AsP, substitutional Ge on the As site in a sheet, 25% Ge-doped / HSE06 (remark: doubtful) / E_vac − EF 5.28 eV
rhombohedral AuSn2Sb (11-20) (R-3m), 8.4 Å thick / HISS / density of states within about 0.2 eV of the Fermi energy 0.363 states/eV per atom